First-principles data

With HSE06 ΔSCF on r2SCAN+rVV10 geometries, we obtain for a surface O atom (bonded to H and Ga, and to Hf of the adsorbate; 0.8 Å above the adsorbate-free surface's top heavy atom) beside the adsorbed product of the step O-H* + HfCl4 → O-HfCl3* + HCl on amorphous InGaZnO₄ with a surface OH density of 6.9 nm⁻² (coverage 0.86 × 10¹⁴ cm⁻²) (remark: its lab check passed, but had no case like this; one small patch, and a learned potential made the glass; the surface is metastable, as it has a lower form; the product may have lower forms) a binding energy Eb of the oxygen 1s level with respect to the vacuum level of the surface without adsorbates (calibrated to one measured line) of 537.89 eV and a XPS chemical shift of O 1s from the substrate component of 3.35 eV.

With ωB97M-V//ωB97X-D3(BJ), we obtain for gaseous Co(CO)2(NO)(NCMe) (name: (acetonitrile)dicarbonyl(nitrosyl)cobalt) (remark: spin-contaminated) a Co 3d weight in the hole orbital created by vertical ionization of 77 %, a C 2s weight in the hole orbital created by vertical ionization of 8 %, a C 2p weight in the hole orbital created by vertical ionization of 6 %, an O 2p weight in the hole orbital created by vertical ionization of 4 % and a r_rms of the orbital vacated on vertical ionisation of 1.2 Å.

Calculations on the etch step (*O)SiF3 + CF4(g) → *OCF3 + SiF4(g) (CF4 breaking the last Si-O back bond; once the site has reacted with 2 HF) on α-cristobalite SiO2(101) with 4.9 single silanols per nm² (1.63 nm² cell) with RPBE//r2SCAN+rVV10 (remark: r2SCAN+rVV10 missed its lab check on barriers) yield an Ea (from the adsorbed state) of 3.66 eV, a ΔE‡ measured from the separated reactants of 3.92 eV, a reverse barrier from the adsorbed products of 3.54 eV and an effective barrier (largest energy rise from an earlier to a later state along the pathway, including desorption) of 3.92 eV.

Calculations on the reaction MoCl5 → MoCl4* + Cl* at a full inhibitor layer of pyridine (bound by pyridine → C5H4N* + H*; 3.8 per nm²), less one molecule per cell, on clean C54-TiSi₂(001) surface (1.57 nm² supercell, gas pressure 10 Pa) with transition-state theory on rev-vdW-DF2//r2SCAN+rVV10 (remark: not checked against measurements; other bonds change too; the inhibitors move aside, over an unknown barrier; the slab has a lower form; with estimated vibrations) yield a lg(k_rev/s⁻¹), T = 400 °C of 0.0.

Calculations on an In atom (with a share of the trapped electrons; neighbours O at 2.12, 2.16, 2.18 and 2.20 Å; nearest metal In at 3.09 Å; 2.07 Å from the defect) at an O vacancy (charge 0; the missing O was bonded to 3 In and 1 Zn; nearest metals In at 1.7 Å, In at 2.1 Å, Zn at 2.4 Å, In at 2.7 Å and Zn at 3.1 Å) in amorphous In-Ga-Zn oxide (In:Ga:Zn = 4:2:3) with LAK ΔSCF on r2SCAN geometries (remark: not checked against measurements; a learned potential made the glass; it may ionize in a larger cell) yield an In 3d core-level binding energy shift relative to the In average in the defect-free film of -0.80 eV.

Calculations on La7Ir3 (P63mc) (r2SCAN structure) with PBEsol + Boltzmann transport with a constant mean free path (remark: not checked against measurements) yield an orbital MR (B ⊥ I, Bλ = 100 T nm, three-axis average) of 7.0 %, an orbital MR (B ⊥ I, Bλ = 1000 T nm, three-axis average) of 150 %, an ordinary (orbital) longitudinal magnetoresistance averaged over three axes at a field–mean-free-path product of 100 T nm of 2.9 % and an ordinary (orbital) longitudinal magnetoresistance averaged over three axes at a field–mean-free-path product of 1000 T nm of 36 %.

Calculations on Zr(NMe2)4 adsorbed on Si(100)-(2×1), with one OH and one H on each dimer, and every OH on the same side of the row (non-dissociative adsorption, θ = 0.85 nm⁻²) with rev-vdW-DF2//r2SCAN+rVV10 (remark: not checked against measurements; at best metastable, as a reacted form is lower in r2SCAN+rVV10) yield an electronic adsorption energy ΔE_ads, exothermic negative of -1.18 eV.

With binary-encounter-Bethe (BEB) theory on Hartree-Fock orbitals with an ωB97M-V threshold, we obtain for gaseous Hf(SH)2 (name: bis(sulfanyl)hafnium) (remark: not checked against measurements; Hartree-Fock's electronic state may differ from DFT's) a σ_ion (total, electron impact, 8 eV) of 0.115 Å², a σ_ion (total, electron impact, 10 eV) of 0.770 Å², a σ_ion (total, electron impact, 12 eV) of 1.92 Å², a σ_ion (total, electron impact, 15 eV) of 4.13 Å², a σ_ion (total, electron impact, 20 eV) of 7.45 Å² and a σ_ion (total, electron impact, 30 eV) of 11.0 Å².